First-principles data

DFT (r2SCAN) predicts that intermetallic Ba6IrPt [R-3, no. 148] (remark: metallic, and in good metals electrons carry most of the heat) has a bulk/shear modulus ratio of 1.77, a speed of sound (longitudinal) of 2.25 km s⁻¹, a transverse speed of sound of 1.28 km s⁻¹, an average sound velocity of 1.42 km s⁻¹, a Debye temperature θD of 116 K and a κ_min of 0.20 W m⁻¹ K⁻¹.
DFT (r2SCAN) gives the silver niobium sulfide AgNb3S6 [P63/mcm, no. 193] (remark: metallic, and in good metals electrons carry most of the heat) a bulk/shear modulus ratio of 2.25, a speed of sound (longitudinal) of 4.53 km s⁻¹, a transverse speed of sound of 2.40 km s⁻¹, an average sound velocity of 2.68 km s⁻¹, a Debye temperature θD of 294 K and a κ_min of 0.71 W m⁻¹ K⁻¹.